First-principles data

## clean (110) surface of molybdenum, reaction Mo(PhEt)2 → Mo(PhEt)* + PhEt* (Mo(PhEt)2 = bis(ethylbenzene)molybdenum), 1.12 nm² cell
rev-vdW-DF2//r2SCAN+rVV10 results
remark: r2SCAN+rVV10 missed its lab check on barriers; a higher saddle may lie on the way; a structure isn't fully relaxed; crowded by its periodic images; the saddle may be that of another motion
energy of the transition state with respect to the separated reactants: -2.90 eV

## reaction SiCH3* → CH3* + Si* on Si-terminated PtSi(011) (axes b < a < c)
RPBE//rev-vdW-DF2 results
remark: not checked against measurements
reaction energy with each species adsorbed separately: -0.40 eV

## adsorbed CHCHCC on Ru(10-15)
rev-vdW-DF2 results
remark: this method missed its lab check
reaction energy of formation from gaseous CH4 and gaseous H2: 3.55 eV

## reaction IrCp(CO)* → Ir(Cp)* + CO* on Ir(111)
r2SCAN+rVV10//rev-vdW-DF2 results
remark: this method puts whole depositions too far uphill
reaction energy with each species adsorbed separately: -0.42 eV

## interstitial La in amorphous Ti37Al27C36, relaxed from the largest voids, mean over sites
PBEsol on r2SCAN geometries results
remark: not checked against measurements; a learned potential made the glass
formation energy in the La-rich limit (bulk La reference): 0.17 eV

## an extra F atom in amorphous Ta36Si14N50, in one cell, at the highest saddle of the easiest endless path, with nearby atoms Si 2.05, Ta 2.23, Ta 2.23, N 2.27, Ta 2.57 Å away, without zero-point energy
RPBE on rescaled r2SCAN geometries results
remark: not checked against measurements; a cell of the glass isn't fully settled; for H in metallic glasses such barriers are mostly above the measured ones; a learned potential made the glass
activation energy for permeation per atom relative to F2 gas: -0.83 eV
diffusion barrier: 2.40 eV

## TaCl5 adsorbed on Si0.5Ge0.5(100), with OH on each dimer's Si and H on its Ge, on alternate sides of the row, coverage 0.82 per nm², intact
HSE06-D3//r2SCAN+rVV10 results
remark: not checked against measurements; one random arrangement of the alloy
binding energy to the surface (negative if bound): -1.53 eV

## 4H-SiC:Bi (P63mc, [Bi] = 1.3×10²¹ cm⁻³, 2.78% of C sites), periodic array of neutral dopants, site beside 4 Si (hexagonal), at the undoped r2SCAN lattice, site symmetry 3m, no spin-orbit coupling
HSE06 on r2SCAN geometries results
remark: not checked against measurements; another form is close in energy, and other methods may prefer it; dopant states pin the Fermi level, so the carrier count is an estimate
spin magnetic moment per dopant atom: 0.50 μ_B
Bi local moment: 0.01 μ_B
magnetic moment on the atoms neighboring Bi: 0.04 μ_B

## monoclinic HfO2 (P21/c), interstitial Mo, in its lowest form at each charge
DD-r2SCAN results
remark: not checked against measurements
Ω_rel for q = +2 with E_F at the valence-band maximum: 7.7 Å³
ΔV_rel (q = +2, E_F = E_C): 10.2 Å³

## wurtzite AlN (P63mc), Ga substituting for Al, neutral
PBEsol (partly with r2SCAN force constants) + T-matrix results
remark: not checked against measurements
resonance frequency for phonon scattering: 5.2 THz

## amorphous ZrO2 on an amorphous Al2O3 substrate, interstitial H (charge +1; 2.2 Å into the amorphous Al2O3 from the interface; nearest its centre are H at 0.0 Å, O at 1.0 Å and O at 1.6 Å) in a stack
PBEsol on HSE06 geometries results
remark: atoms' shifts narrowly missed their lab check; one small model of the interface; includes a wider rearrangement of the stack
defect-induced O 1s core-level binding-energy shift without final-state effects, for an individual atom 1.0 Å from the defect centre: 1.43 eV
defect-induced O 1s core-level binding-energy shift without final-state effects, for an individual atom 1.6 Å from the defect centre: 0.34 eV
defect-induced Al 2p core-level binding-energy shift without final-state effects, for an individual atom 2.3 Å from the defect centre: 0.53 eV
defect-induced Al 2p core-level binding-energy shift without final-state effects, for an individual atom 2.4 Å from the defect centre: 0.32 eV
defect-induced O 1s core-level binding-energy shift without final-state effects, for an individual atom 2.7 Å from the defect centre: 0.43 eV
defect-induced Al 2p core-level binding-energy shift without final-state effects, for an individual atom 2.8 Å from the defect centre: 0.19 eV

## peroxide O-O dimer (self-trapped holes, defect charge +2) in amorphous In-Ga-O (1:1 In:Ga), mean over sites at the top of the valence band
HISS results
remark: a learned potential made the glass; not checked against measurements, and a related check on crystals missed
(+2/0) transition level below the conduction band: 2.08 eV
(+2/0) transition level above the valence band: 1.54 eV

## amorphous SiO2 with 4.1 OH per 100 Å² of surface, reaction O-H* + AlEt3 → O-AlEt2* + C2H6 (AlEt3 = triethylaluminium) at a full inhibitor layer of (dimethylamino)trimethylsilane (bound by SiMe3(NMe2) + H* → SiC3H9* + C2H7N; 2.8 per nm²), 1.45 nm² cell
r2SCAN+rVV10 results
remark: one patch of a glass that a learned potential made; the slab has a lower form
H–C distance between the reacting atoms in the transition state: 1.48 Å
Al–O distance between the reacting atoms in the transition state: 2.43 Å
O–H distance between the reacting atoms in the transition state: 1.16 Å
Al–C distance between the reacting atoms in the transition state: 2.11 Å

## amorphous mixed oxide of indium, gallium and zinc in the atomic proportions 2:1:1, Zn atom (bonded to 4 O at 1.95 to 2.14 Å), defect-free, quenched sample 6
DFT-r2SCAN results
remark: such values missed their lab check; a learned potential made the glass
⁶⁷Zn quadrupolar coupling constant C_Q: -13.2 MHz
EFG asymmetry parameter η: 0.87

## elementary step RuH2* → RuH* + H* on the Ru/Si-terminated (110) surface of RuSi in the CsCl structure type
harmonic transition-state theory on optB88-vdW//rev-vdW-DF2 results
remark: the same calculation in rev-vdW-DF2 missed its lab check on barriers
log10 k_fwd (s⁻¹) at 200 °C: 8.0
log10 k_fwd (s⁻¹) at 300 °C: 8.9
log10 k_fwd (s⁻¹) at 400 °C: 9.5
lg(k_rev/s⁻¹) at 300 °C, site-normalised, unit coverages: 11.9

## gas-phase ion-pair formation e⁻ + MgCl(SMe) → Mg(SMe)⁺ + Cl⁻ + e⁻
PBE0-D3(BJ)//ωB97X-D3(BJ) results
remark: not checked against measurements
thermochemical threshold at 0 K: 8.23 eV

## MoF3 on Si-terminated Mo3Si(110)
rev-vdW-DF2 results
remark: this method missed its lab check
ΔE_ads (negative for stable adsorption): -3.80 eV
formation energy relative to Mo(s), HF(g) and H2(g): -2.29 eV

## the aqueous equilibrium [CrF2(H2O)4]⁺ + F⁻ ⇌ [CrF3(H2O)3] + H2O
PBE0-D3(BJ)/SMD//B3LYP-D4 with no outer waters results
remark: the same calculation in ωB97M-V/SMD missed its lab check; the method's mean absolute error on like measurements is 8.8 log units; a structure keeps a stray imaginary mode
log10 of the stability constant at 25 °C: 17.1

## (10-10)-oriented β-Si3N4 with HF adsorbed on its bare surface to an areal density of 4.5 nm⁻², removal of one surface atom as NH3(g), 1.32 nm² cell
RPBE//r2SCAN+rVV10 results
remark: not checked against measurements; a rebuilt layer, which a real surface needn't reach; an upper bound
lowest removal energy found among the sites, with any ligands supplied by the surface: 5.61 eV

## asymmetric 27.8° grain boundary (2 -8 7)/(-10 4 1) (Σ13) in CsCl-type IrAl
DFT-PBEsol results
remark: not checked against measurements
grain boundary formation energy: 1.64 J/m²

## t-Hf0.5Zr0.5O2:Gd (P42/nmc) with 12.5% Gd on the cation sublattice and 3.12% charge-compensating V_O on the O sublattice, clamped to the polar phase's (001) plane at 0% biaxial strain, in its own lowest orientation, one quasi-random Hf14Zr14Gd4O62 cell
DFT-PBEsol results
remark: the same calculation in r2SCAN+rVV10 missed its lab check; the tetragonal cell is distorted, and is tetragonal only on average
orientationally averaged static dielectric constant, clamped cell: 32.2
static permittivity normal to the film at fixed strain, with its fourfold axis in the film's plane: 32.1
ε_min^S (static, smallest principal value): 28.5
intermediate principal component of the static permittivity tensor (clamped): 31.9
largest eigenvalue of the static dielectric tensor at fixed strain: 36.3

## V_O in a-Ga-Zn-O (Ga:Zn = 1:2), 156-atom sample no. 6
DD-PBE0 + transition-state theory with r2SCAN prefactors results
remark: a learned potential made the glass; not checked against measurements
log D (base 10, D in cm²/s) for the +2 charge state at 100 °C: -16.3
log D (base 10, D in cm²/s) for the +2 charge state at 200 °C: -13.1
log D (base 10, D in cm²/s) for the +2 charge state at 300 °C: -11.1
log D (base 10, D in cm²/s) for the +2 charge state at 400 °C: -9.8

## lone Mo adatom on the W-alloyed Cu(111) surface, with W in 25% of top-layer sites
DFT-PBEsol results
remark: the same calculation in r2SCAN+rVV10 missed its lab check on metal adatoms; the adatom is metastable, as it's lower once it enters or rearranges the surface; functionals disagree on its spin; the added element's arrangement is assumed
adsorption energy relative to the free atom (negative = bound): -5.059 eV

## intermediate complex in the ligand exchange AlF3 + BH3 → AlHF2 + BH2F in the gas phase, singlet, with both the old and the new bonds
r2SCAN-D4//ωB97X-D3(BJ) results
remark: not checked against measurements
ΔH_298 with respect to the isolated reactants: -97.1 kJ/mol

## amorphous In-Ga-Zn oxide (In:Ga:Zn = 2:3:1), In atom (neighbours O at 2.16, 2.17, 2.20, 2.24, 2.37 and 2.46 Å; nearest metal In at 3.08 Å; 5.22 Å from the defect) at an O vacancy (charge +1; the missing O was bonded to 2 In and 2 Ga; nearest metals Ga at 1.9 Å, In at 2.0 Å, In at 2.6 Å, Ga at 2.7 Å and Zn at 3.0 Å)
LAK on r2SCAN geometries results
remark: a learned potential made the glass; this form is never the stable one in HSE06
s-orbital spin population in the atom's PAW sphere: 0.001 electrons
p contribution to the atom's net spin in its projector augmented-wave (PAW) sphere: 0.000 electrons
atomic d spin population ρ_d within the PAW radius: 0.000 electrons

## SiMe3(NHSiMe3) adsorbed on amorphous Al2O3 with 7.2 F per nm², coverage 0.45 per nm², intact
rev-vdW-DF2//r2SCAN+rVV10 results
remark: not checked against measurements; one small patch, and a learned potential made the glass; the surface is metastable, as it has a lower form; a bond of the surface opens
binding energy to the surface (negative if bound): -1.64 eV

## monoclinic ZrO2 (P21/c), F substituting for O, threefold O site, charge +1, no free-carrier scattering, 1e20 defects/cm³, averaged over directions
HSE06 (partly with r2SCAN force constants) + T-matrix and Boltzmann transport results
remark: the same calculation in r2SCAN missed its lab check on dopants that give free carriers; the defect's scattering is probably a little low; the host's anharmonic force constants fit less well than usual
lattice thermal conductivity at 300 K with a boundary scattering length of 20 nm: 4.96 W/(m·K)
lattice thermal conductivity at 300 K with a boundary scattering length of 100 nm: 7.39 W/(m·K)
lattice thermal conductivity at 300 K with a boundary scattering length of 1000 nm: 9.87 W/(m·K)

## zinc-blende AlP (F-43m), Fe on Al's site
DD-RSH-CAM results
remark: this method missed its lab check on levels
photoluminescence linewidth at 300 K for recombination of a valence-band hole with the defect in charge state -1: 0.27 eV

## gas-phase dissociative ionization e⁻ + HfCp2(NH2)2 → HfCp2(NH2)⁺ + NH2 + 2 e⁻
r2SCAN-D4//ωB97X-D3(BJ) results
remark: not checked against measurements
thermochemical threshold at 0 K: 8.93 eV

## amorphous In-Ga-Zn oxide (In:Ga:Zn = 1:1:4), Zn atom (bonded to 5 O; 3.52 Å from the defect) at interstitial H (charge -1; as H on metal; nearest metals Ga at 1.5 Å, Ga at 2.3 Å, Zn at 2.5 Å, Zn at 3.0 Å and Ga at 3.1 Å)
LAK on r2SCAN geometries results
remark: such values missed their lab check; a learned potential made the glass; usually not the lowest form at this charge
⁶⁷Zn quadrupolar coupling constant C_Q: 27.1 MHz

## gas-phase reaction Ni(dmap)2 → NiH(dmap) + CH3N(CH3)CH2C(CH3)O, dmap: 1-dimethylamino-2-propoxide
ωB97M-V results
remark: spin-contaminated; a ground state's spin is unsure
abs(ν_imag) at the TS: 358 cm⁻¹
C-H bond length in the transition state (breaking bond): 1.451 Å
Ni-O bond length in the transition state (breaking bond): 2.483 Å
d_TS(Ni-H), forming bond: 1.605 Å

## F occupying the oxygen site in amorphous 1:1:2 In-Ga-Zn oxide, at an O site originally bonded to Ga at 1.90 Å, Zn at 2.08 Å, In at 2.09 Å, Zn at 2.25 Å, Fermi level at the conduction band minimum, against ½F2 and ½O2
DFT-HSE06 results
remark: a learned potential made the glass; not checked against measurements; one site in one model; includes a lasting rearrangement of the glass
energy of formation for charge state +1: -0.51 eV